Q: What does DFT (PBEsol) give for a (010)-oriented surface of Mg8Ag2In (space group Imm2, No. 44) (21.3 Å film)?
A: The work function is 3.70 eV.

Q: What does HSE12 give for a (100)-oriented surface of silver chloride (space group P4_2/mnm, No. 136) (14.1 Å film)?
A: The ionization potential is 7.13 eV.
In experiments on AgCl (Fm-3m), the ionisation energy is 7.55 eV (UPS).

Q: What does r2SCAN meta-GGA give for NiPo (space group P63/mmc)?
A: The lattice constant a is 4.165 Å and the lattice constant c is 5.375 Å.
As measured, it has a = 3.95, c = 5.68 Å (NiAs type, 298 K).

Task: estimate the HSE06 hybrid DFT result for a (010)-oriented surface of In5N2AsSb2 (space group Cm, No. 8) (4.0 Å film).
Answer: computed smallest direct gap 2.136 eV